{"compound": "Sb₄Ga₂Se₆Te₃", "system": "ultrathin sheet, biaxially strained in plane by +4%", "method": "DFT (PBE)", "energy relative to the unstrained cell [meV/atom]": 9.068, "mean in-plane stress, positive in tension [N/m]": 1.313}